formula; case; functional; remark; weakening of adsorption relative to the clean surface (positive if weaker) [eV]
C2H5 on the (0001) face of ruthenium precovered by N,N′-dimethylacetamidinate at 3.1 per nm²; 1.59 nm² cell, Me-amd: N,N'-dimethylacetamidinate; rev-vdW-DF2; "this method missed its lab check on clean surfaces; the clean surface's cell may differ in width"; 0.70